Formula  Space group  System  Theory  Result
Rb2Na2ThO4  C2/m  -  HSE06  theoretical widest band gap in the vicinity of the Fermi level 3.316 eV; theoretical energy gap between occupied and unoccupied states 3.316 eV
Sc6PtCu5  Cmmm  -  PBEsol  cell volume per atom 16.7 Å3/atom
ScAgSe2  P212121  (100) surface, 6.0 Å film  HSE06  EA 3.81 eV
La2ScPd4Sb3  C222  -  PBEsol  DOS within ~0.4 eV of EF 0.530 states/eV per atom